amorphous SiO₂ bearing 4.1 OH per nm², with adsorbed BCl₃ (0.69 intact molecules per nm²) was studied in ωB97M-V//r2SCAN+rVV10 (remark: the same calculation in r2SCAN+rVV10 missed its lab check; one small patch, and a learned potential made the glass; the surface is metastable, as it has a lower form), where its adsorption energy, defined as E(adsorbate/surface) − E(surface) − E(free adsorbate) equals -0.80 eV.
The reaction [C3H7O]* + HfCl4 → Cl* + [C3H7O]HfCl3* at a full inhibitor layer of isopropanol (bound by iPrOH → C3H7O* + ½ H2; 3.8 per nm²), less one molecule per cell, on bare Ru(0001) (1.57 nm² cell) was studied in r2SCAN+rVV10 (remark: not checked against measurements; the separated products may be too high), where its reaction energy to the fully separated products, referenced to the separated reactants equals -0.40 eV.
Within HSE06 on r2SCAN geometries, an O atom (bonded to 2 In and 2 Zn at 1.99 to 2.15 Å) in non-crystalline InGaZnO₄ formed by cooling at 3 kelvin per picosecond (quenched structure 7, no defects) (remark: such values missed their lab check; a learned potential made the glass) is found to have a C_Q(¹⁷O) of 2.82 MHz.
The etch step CH3Cl(g) → CH3 (on 1 O) + Cl (on 1 Hf) (CH3Cl breaking its C-Cl bond) on bare monoclinic HfO2(-111) (1.31 nm² cell) was studied in rev-vdW-DF2//r2SCAN+rVV10 (remark: not checked against measurements), where its energy barrier from the adsorbed state equals 1.24 eV, its transition state energy with respect to the separated reactants equals 0.58 eV, its barrier height for the reverse reaction equals 2.22 eV and its effective barrier, defined as the largest rise from any state to a later state equals 1.24 eV.
Within transition-state theory on rev-vdW-DF2//r2SCAN+rVV10, the reaction Cl* + H* → HCl(g) (recombinative desorption) with one atom from each of two neighbouring top atoms that aren't dimerised (SiH-Cl and SiH-H) on otherwise H-saturated Si(001)-2×1 with in-plane strain ε∥ = +3.0% (2.51 nm² supercell) (remark: r2SCAN+rVV10 missed its lab check on barriers; a lower path may exist) is found to have a lg(k/s⁻¹) at 400 °C of -1.7, a lg(k/s⁻¹) at 600 °C of 1.6, a lg(k/s⁻¹) at 800 °C of 3.8 and a lg(k/s⁻¹) at 1000 °C of 5.2.